Computed values

The (112̄0) surface of indium gallium arsenide InGaAs₂ in R3̄m (3.9 Å slab) was studied in DFT (PBEsol), where its specific surface energy equals 0.5 J m-2.
Substitutional Zn on the Co site (Zn_{Co}) in Y₅Co₂Pt intermetallic in Fmmm (sublattice concentration 1/8) was studied in BLYP (remark: doubtful: it includes the strain energy of another functional's geometry), where its substitution energy E_sub equals 0.2 eV.
Within DFT (r2SCAN), substitutional Pd on the Ni site (Pd_{Ni}) in nickel monosilicide (NiSi) in Pmmn (sublattice concentration 1/16) is found to have a substitution energy E_sub of 0.3 eV.
Within DFT (r2SCAN), substitutional Ca on the Y site (Ca_{Y}) in YCu₂Al₃ intermetallic in P6/mmm (sublattice concentration 1/6) is found to have a lattice constant a of 5.329 Å, a unit-cell parameter c of 4.025 Å, a mean distance between the dopant and its 18 nearest neighbours of 3.259 Å and a change in average atomic volume of 0.446 %.
Within DFT (r2SCAN), substitutional Ge on the Ga site (Ge_{Ga}) in VFe₂Ga intermetallic in Fm3̄m (sublattice concentration 1/8) is found to have a calculated energy gap between occupied and unoccupied states of 0.000 eV.
Within DFT (PBEsol), substitutional Ge on the Ga site (Ge_{Ga}) in CrIrGa₂ intermetallic in Fm3̄m (sublattice concentration 1/16) is found to have a substitution energy E_sub of 0.7 eV.
Substitutional Ru on the vanadium site (Ru_{V}) (site 2 of 3) in barium vanadium oxide BaV₃O₈ in P2₁/m (sublattice concentration 1/12) was studied in DFT (r2SCAN) (remark: doubtful), where its largest on-site spin moment equals 1.067 μ_B.
The (110) surface of Hf₃Mn₂Pd intermetallic in P4/mmm (4.5 Å slab) was studied in r2SCAN+rVV10, where its workfunction equals 4.2 eV.
Within PET-MAD-S 1.6 (machine-learned potential), a neutral Y interstitial (Yᵢ) in YCuIn₅ intermetallic in P4/mmm (relative to the pure elements, supercell of 28 atoms) is found to have a formation enthalpy of -1.0 eV.
The (112̄0) surface of CaMgAu₂ intermetallic in R3̄m (9.3 Å slab) was studied in HSEsol (remark: doubtful: it includes the strain energy of another functional's geometry), where its specific surface energy equals 0.9 J m-2.
Within HSEsol, the titanium vanadium molybdenum carbide Ti₃VMoC₅ in Cm is found to have a density of states N(E) averaged over approximately E_F ± 0.4 eV of 0.243 states/eV per atom and a mixing energy relative to Ti₃V₂C₅ and Ti₃Mo₂C₅ in the C2/m structure of -1.696 meV atom⁻¹.
A neutral Rh monovacancy (V_{Rh}) in rhodium zinc germanide Rh₄ZnGe₂ in P4/mmm (supercell of 28 atoms) was studied in DFT (r2SCAN), where its average outward relaxation of the first-neighbor shell around the defect equals -0.031 Å and its maximum atomic displacement in the host lattice equals 0.126 Å.
Within rev-vdW-DF2, neutral antisite Te on the Sn sublattice (Te_{Sn}) in ZrSnS₂Te₂ in P3̄m1 (supercell of 24 atoms) is found to have a density of states N(E) averaged over approximately E_F ± 0.4 eV of 0.476 states/eV per atom.
Within DFT (r2SCAN), a (010) surface slab of PtAg₃ intermetallic (~8 Å thick ({110} of the parent cubic lattice), outermost Ag replaced by Au) is found to have a density of states N(E) averaged over approximately E_F ± 0.2 eV of 0.257 states/eV per atom.
Within BEEF-vdW, the (001) surface of scandium silver telluride ScAgTe₂ in P4̄2₁m (13.7 Å slab) (remark: doubtful: it includes the strain energy of another functional's geometry) is found to have a specific surface energy of 0.3 J m-2.
Within hybrid DFT (HSE06), LiBaSr3Bi3O12 in R-3m is found to have an electron effective mass m* of 0.35 m_e.